crystal	system	method	remark	E_B(In 3d5/2) − E_B(substrate In 3d5/2) [eV]
clean (111) facet of bixbyite-structured In₂O₃	surface In atom (bonded to 5 O, and to F of the adsorbate; 0.9 Å below the adsorbate-free surface's top heavy atom; one of 2 alike) beside reacted SiF4 (split into F3Si (on O) and F (on In)), 0.56 nm⁻² coverage	HSE06 ΔSCF on r2SCAN+rVV10 geometries	its lab check passed, but had no case like this; other products may be lower	0.31
InP(110) (clean surface)	surface In atom (bonded to H and 3 P; 0.1 Å below the adsorbate-free surface's top heavy atom) beside the adsorbed product of the step H2 → H* + H* (H2 dissociates at a bond to H), 0.68 nm⁻² coverage	PBEsol ΔSCF on r2SCAN+rVV10 geometries	its lab check passed, but had no case like this; the product may have lower forms	-0.15